DFT results

3C-silicon carbide, Al_{Si}-B_{C} associate, 3C polytype, charge -1, spin 1/2, about C3v symmetry, nucleus: Si with 4 C at 1.86 to 1.90 Å, 4.89 Å from the atom with the most spin, mean of 3 alike | r2SCAN on HSE06 geometries (remark: the isotropic part lacks core polarization) | isotropic ²⁹Si hyperfine coupling a: -6.79 MHz | axial ²⁹Si hyperfine coupling b (A∥ = a + 2b): -1.41 MHz